TaIr3 on GaN(000-1) / r2SCAN with HSE06 band edges (remark: this method failed its lab check) / Schottky barrier Φn: 2.27 eV / Schottky barrier Φp: 0.89 eV
hexagonal Pr(0001)/monoclinic Ba₂ZnO₃(001) interface / r2SCAN+rVV10 with HSE06 band edges (remark: this method failed a lab check: a barrier's change between two metals on one substrate; 4f levels left out) / Schottky barrier Φn: 0.23 eV / Schottky barrier Φp: 4.24 eV
Al(111) bonded to AlF₃(112̄0) / r2SCAN+rVV10 with HSE06 band edges / Schottky barrier Φn: 1.12 eV
Ca₅Sb₃ in contact with 6H-SiC(0001) / r2SCAN with HSE06 band edges (remark: this method failed its lab check) / Schottky barrier Φn: 0.81 eV / Schottky barrier Φp: 2.10 eV
Pt2Sn3 on 6H-SiC(0001) / r2SCAN with HSE06 band edges (remark: this method failed its lab check) / Schottky barrier Φn: 1.38 eV / Schottky barrier Φp: 1.53 eV
film of a-Zr₀.₇Nb₀.₃O₂.₁₅ on 4H-SiC / r2SCAN with hybrid band edges (remark: a learned potential made the glass; this method failed a lab check: barrier for electrons) / electron barrier height: -0.079 eV
VPt₂ in contact with ZnO(0001) / r2SCAN with HSE06 band edges (remark: this method failed its lab check) / Schottky barrier Φn: -0.08 eV / Schottky barrier Φp: 2.58 eV
cubic TiW(110) [bcc (110)]/monoclinic Bi₂In₄S₉(001) interface / r2SCAN+rVV10 with HSE06 band edges (remark: this method failed a lab check: a barrier's change between two metals on one substrate) / Schottky barrier Φn: 0.02 eV / Schottky barrier Φp: 2.28 eV
tetragonal TiAlN₂(110) [rock salt (100)]/orthorhombic Sr₂Si(001) interface / r2SCAN+rVV10 with HSE06 band edges (remark: this method failed a lab check: a barrier's change between two metals on one substrate) / Schottky barrier Φn: 0.14 eV / Schottky barrier Φp: 0.65 eV
CoGa in contact with Si(110) / r2SCAN with HSE06 band edges (remark: this method failed its lab check) / Schottky barrier Φn: 0.63 eV / Schottky barrier Φp: 0.49 eV
HfGa3 on Ga2AsSb(001) / r2SCAN with HSE06 band edges (remark: this method failed its lab check) / Schottky barrier Φn: 0.18 eV / Schottky barrier Φp: 0.23 eV
C49 ZrSi₂(010)/rhombohedral BaGeF₆(101̄0) interface / r2SCAN+rVV10 with HSE06 band edges (remark: this method failed a lab check: a barrier's change between two metals on one substrate) / Schottky barrier Φn: 1.17 eV / Schottky barrier Φp: 7.39 eV